[hybrid DFT (HSE06)] missing In atom near the HfO2/InAs(001) interface, In-terminated on the InAs side, InAs side of interface 2 between the lower cation-terminated InAs(001) surface and HfO2, depth 1.0 Å, site bonded to 2 As and 2 O (remark: one site in one model; one charge is only metastable; the defect moves or rebonds away from this site; this method missed its lab check): thermodynamic charge transition level ε(+3/+2) referenced to the InAs valence band maximum = 0.55 eV, thermodynamic transition level (+3/+2), energy below the conduction band edge of InAs = -0.30 eV, Et − Ev (+3/+2), a-HfO2 = 2.69 eV, depth of the (+3/+2) defect level below the conduction band edge of amorphous HfO2 = 2.86 eV, thermodynamic charge transition level ε(+3/+1) referenced to the InAs valence band maximum = 0.28 eV, thermodynamic transition level (+3/+1), energy below the conduction band edge of InAs = -0.04 eV